Computed values

| Formula | Case | Functional | Remark | Result |
|---|---|---|---|---|
| Si substituting for Al at the Σ5 (310)[001] symmetric tilt grain boundary in CsCl-type RuAl | most stable site, one solute atom per 0.84 nm² | r²SCAN | - | nearest Ru neighbor distance of the Si solute 2.36 Å; nearest Al neighbor distance of the Si solute 2.76 Å; q_Bader of the Si solute 0.70 e; Voronoi polyhedral volume of the Si solute atom 12.5 Å^3 |
| Si at the (101̄1)[12̄10] symmetric tilt grain boundary of hcp Ru | preferred segregation site, areal solute density 1/0.66 nm⁻² | r²SCAN | - | nearest Ru neighbor distance of the Si solute 2.50 Å; q_Bader of the Si solute 0.40 e; Voronoi polyhedral volume of the Si solute atom 12.9 Å^3 |
| Si at the coincidence interface of Mo(110) with Ru(0001) | most stable site, one solute atom per 1.05 nm², matched at 15:16 surface cells, rotated by 24.7°, Ru strained by 3% and 0.9% | r²SCAN | an idealized interface, with no sites tried inside the Ru | nearest Ru neighbor distance of the Si solute 2.42 Å; nearest Mo neighbor distance of the Si solute 2.56 Å; q_Bader of the Si solute -0.37 e; Voronoi polyhedral volume of the Si solute atom 15.0 Å^3 |